DFT results

[DD-PBE0 on HSE06 geometries] m-zirconium(IV) oxide, fluorine at the oxygen position next to interstitial fluorine, charge -1, spin 1/2, on the O site with 3 Zr at a mean 2.09 Å, about C1 symmetry, nucleus: Zr with 6 O at 2.13 to 2.30 Å and 2 F at 2.31 to 2.52 Å, with the most spin (remark: hardly checked against measurements for such a metal; the orbital term is left out, and may be large; the isotropic part lacks core polarization): ⁹¹Zr anisotropic hyperfine coupling constant b (A∥ = a + 2b) = -15.0 MHz